{"formula": "Na3AgLi2Sb2", "sg": "P3m1, No. 156", "xc": "HSE06", "remark": "doubtful: the cell and its end members may not have kept one structure", "Na2LiSb–Ag2LiSb mixing energy (P63/mmc endmembers as reference) [meV/atom]": 4.288}